DFT results

Compound; Symmetry; Case; Functional; Remark; Result
Pd3Fe7; C2/m; non-spin-polarized; DFT-r2SCAN; -; "DOS within ~0.4 eV of E_F 1.747 states/eV per atom; energy difference E − E(FM start) 1129 meV per Fe atom"
BaEu2Cu6Al3; C2/m; +3.6% (010) biaxial strain, out-of-plane dimension fixed; TM; -; "DOS within ~0.4 eV of E_F 1.551 states/eV per atom; degree of spin polarisation around E_F 66.00 %; maximum atom-resolved spin moment 6.472 μB"
Ag2InSeS2; Cc; +1% biaxial strain parallel to (001); DFT-PBEsol; doubtful: the average over energy may be far from the value at the Fermi level itself, and can even change the other way; DOS within ~0.4 eV of E_F 0.460 states/eV per atom
SrMnNiGe2; C2; -; DFT-r2SCAN; -; "DOS within ~0.4 eV of E_F 0.519 states/eV per atom; degree of spin polarisation around E_F -5.32 %; maximum atom-resolved spin moment 3.960 μB; total-energy difference E − E(ordered I-4m2) 20.10 meV per atom"